Computed values

With r2SCAN+rVV10, we obtain for a substrate-free Hf₀.₅Zr₀.₅O₂ film with a thickness of 8 cation layers, cut parallel to the (110) plane of the polar Pca21 crystal (polar along c, Hf and Zr ordered in alternate layers, after adsorption of 3 NH₃ on each face of the 37 Å² cell) (remark: not checked against measurements) a bond length averaged over cation layer 1 as counted from each of the two surfaces of 2.125 Å, a bond length averaged over cation layer 2 as counted from each of the two surfaces of 2.141 Å, a bond length averaged over cation layer 3 as counted from each of the two surfaces of 2.135 Å and a bond length averaged over cation layer 4 as counted from each of the two surfaces of 2.139 Å.

With r2SCAN+rVV10, we obtain for a free-standing (001) film of 6 cation layers cut from monoclinic (P21/c) HfO2 (at -1.5% biaxial strain, bare) (remark: not checked against measurements) a bond length averaged over cation layer 1 as counted from each of the two surfaces of 2.044 Å, a bond length averaged over cation layer 2 as counted from each of the two surfaces of 2.101 Å and a bond length averaged over cation layer 3 as counted from each of the two surfaces of 2.108 Å.